First-principles data

aqueous reaction of H$_{3}$PO$_{4}$ with BF$_{2}$-OSi(OH)$_{3}$ (a model cluster for borosilicate glass) that breaks the B–O bond, 1 M etchant, 3 more waters treated explicitly, associative channel
functional: LC-ωPBE-D3(BJ)/SMD//B3LYP-D4
remark: this method missed its lab check; no saddle was found, so a constrained structure stands in for it
Gibbs free energy of the first transition state (B-O bond formation and H transfer) relative to the separated reactants at 25 °C: 17.6 kJ/mol
Gibbs free energy of TS3 (B-O bond cleavage) relative to the separated reactants at 25 °C: 43.9 kJ/mol

Si(100)-(2×1), with one OH and one H on each dimer, and every OH on the same side of the row, reaction O-H* + InMe3 → O-InMe2* + CH4 (first ligand exchange), 1.18 nm² cell
functional: transition-state theory on HSE06-D3(BJ)//r²SCAN+rVV10
remark: r2SCAN+rVV10 missed its lab check on barriers
log10 of the pseudo-first-order rate constant (s⁻¹) for reaction of a free site with the gas at 1 Torr and 100 °C: 4.3
log10 of the pseudo-first-order rate constant (s⁻¹) for reaction of a free site with the gas at 1 Torr and 200 °C: 3.5
log10 of the pseudo-first-order rate constant (s⁻¹) for reaction of a free site with the gas at 1 Torr and 300 °C: 3.1
log10 of the pseudo-first-order rate constant (s⁻¹) for reaction of a free site with the gas at 1 Torr and 400 °C: 2.8
log10 k for the surface reaction of the adsorbed reactant (k in s⁻¹, 100 °C): 6.2
log10 k for the surface reaction of the adsorbed reactant (k in s⁻¹, 200 °C): 7.9

reactant complex (RC) of the protolysis Al(CH$_{3}$)$_{2}$Cl(g) + CH$_{3}$OH(g) → Al(CH$_{3}$O)(CH$_{3}$)Cl(g) + CH$_{4}$(g), singlet spin state
functional: ωB97X-D3(BJ)
ΔS with respect to the free reactants at 298 K and 1 bar: -158.5 J/(mol K)
Hirshfeld fragment charge (first reactant): -0.29 e

monoclinic ZrO2 (P21/c), interstitial H next to interstitial H, charge -1, spin 1/2, about C1 symmetry, nucleus: Zr with 7 O at 2.05 to 2.28 Å, 5.72 Å from the atom with the most spin
functional: PBEsol on HSE06 geometries
remark: hardly checked against measurements for such a metal; this charge is never the stable one; the orbital term is left out, and may be large; the isotropic part lacks core polarization
Zr-91 spin-dipolar hyperfine constant A$_{dip}$ (A∥ = A$_{iso}$ + 2A_dip): 0.44 MHz

W (Im-3m, #229), jump of one solute Ge atom into a neighboring W vacancy, jump distance 2.74 Å, fractional displacement (0.5, 0.5, 0.5)
functional: r2SCAN meta-GGA
remark: not checked against measurements
forward hop barrier: 0.19 eV

decomposition step of surface-bound cyclic C(CHCH$_{3}$)CHCH(O)CHCHCH to cyclic C(CHCH$_{2}$)CHCH(O)CHCHCH plus adsorbed H on Mo(111)
functional: r²SCAN+rVV10//rev-vdW-DF2
remark: the same calculation in rev-vdW-DF2 missed its lab check
forward barrier E$_{a}$,fwd, referenced to the adsorbed reactant: 0.30 eV

Al$_{2}$O$_{3}$(0001) (α phase, clean surface), C atom (in C3H9Si; bonded to 3 H and Si; C-Si 1.85 Å; one of 2 alike) of the adsorbed product of the step SiMe3Cl → SiMe3* + Cl*, adsorbate coverage of 0.73 per nm²
functional: PBEsol ΔSCF on r²SCAN+rVV10 geometries
remark: its lab check passed, but had no case like this; the product may have lower forms
E$_{B}$(C 1s) (adsorbate-free surface E$_{vac}$ = 0, calibrated to one experimental line): 288.44 eV

W4 adsorbed on CH$_{3}$-terminated α-cristobalite SiO$_{2}$(101) (4.9 Si-CH$_{3}$/nm²), most stable configuration found, no reaction with the surface
functional: DFT (PBEsol)
remark: the same calculation in r2SCAN+rVV10 missed its lab check; rests on an intact structure that is metastable against reacting with the surface
island binding energy per atom with respect to well-separated adatoms (> 0 if bound): 4.38 eV
E_(N−1) + E$_{1}$ − E$_{N}$ (adsorbed clusters and isolated adatom): 6.10 eV

amorphous InGaZnO_x (In/Ga/Zn molar ratio 4/2/3), O atom (bonded to 1 In and 2 Zn; to 1 In and 3 Zn without the defect; 1.78 Å from the defect) at interstitial H (charge -1; as a hydroxyl; nearest metals In at 2.3 Å, Zn at 2.5 Å, In at 2.6 Å, Zn at 2.8 Å and In at 2.9 Å)
functional: HSE06 on r²SCAN geometries
remark: such values missed their lab check; a learned potential made the glass; metals trap two of the electrons, and in HSE06 such forms are almost never as stable as charge +1; includes a lasting rearrangement of the glass
¹⁷O quadrupole coupling constant (C_Q): 3.86 MHz

Ti(CH3NCH2)(N(CH3)2)2Cp adsorbed on Si-terminated C49-TiSi2(021) (axes a < c < b)
functional: RPBE//rev-vdW-DF2
remark: the same calculation in rev-vdW-DF2 missed its lab check
formation energy w.r.t. Ti(s) + CH$_{4}$(g) + NH$_{3}$(g) + H$_{2}$(g): 12.70 eV

gaseous Ga(MeCp)Me2, name: dimethyl(methylcyclopentadienyl)gallium
functional: binary-encounter-Bethe (BEB) theory on Hartree-Fock orbitals with an ωB97M-V threshold
remark: not checked against measurements
total electron-impact ionization cross section Q$_{ion}$(70 eV): 22.5 Å²
total electron-impact ionization cross section Q$_{ion}$(100 eV): 21.9 Å²
total electron-impact ionization cross section Q$_{ion}$(200 eV): 17.4 Å²
total electron-impact ionization cross section Q$_{ion}$(500 eV): 10.3 Å²
total electron-impact ionization cross section Q$_{ion}$(1000 eV): 6.34 Å²

gaseous Mo(CO)2, name: dicarbonylmolybdenum
functional: r²SCAN-D4//ωB97X-D3(BJ)
remark: not checked against measurements
VDE of the anion: 1.46 eV

the gas-phase ion-pair formation e⁻ + ZnEt2(py) → ZnEt(py)⁺ + C2H5⁻ + e⁻, py: pyridine
functional: PBE0-D3(BJ)//ωB97X-D3(BJ)
remark: not checked against measurements
0 K thermochemical threshold energy: 7.66 eV

clean AlN(0001)-2×2 with Al adatoms, reaction NH3(g) → NH2* + H* (dissociative adsorption; NH2 goes to the Al rest atom and H to the Al adatom) at an adatom and the nearest rest atom (bare Al and bare Al), 1.00 nm² cell
functional: rev-vdW-DF2//r²SCAN+rVV10
remark: not checked against measurements
reactant adsorption energy (negative if bound): -1.94 eV
energy of reaction from isolated reactants to product: -1.96 eV

Si$_{0.5}$Ge$_{0.5}$(100)-(2×1), one H per dimer atom, with 1.6 HF nm⁻² adsorbed, 1.23 nm^2 surface supercell
functional: r²SCAN+rVV10
remark: a rebuilt layer, which a real surface needn't reach; one random arrangement of the alloy
avg. Bader partial charge, added F on 1 Si: -0.88 e
average F–Si bond length of added F bonded to 1 Si: 1.601 Å

SiGe:Sn (F-43m, N_Sn = 7.3×10²⁰ cm⁻³, 3.12% of Si sites), periodically doped ordered alloy, neutral impurities, r2SCAN cell parameters from before doping, excluding SOC
functional: r2SCAN meta-GGA
remark: not checked against measurements
relative conduction band velocity at E$_{F}$ assuming one electron per dopant (doped over undoped, with the dopant-array band-folding correction): 1
Bloch character of the unfolded conduction band at the filling level for one electron per dopant atom: 97 %
fraction of conduction-band weight on tin at the level one electron per dopant would fill to: 1.7 %
contribution of the replaced host atom to the conduction band before doping, at the Fermi level for one electron per dopant: 1.5 %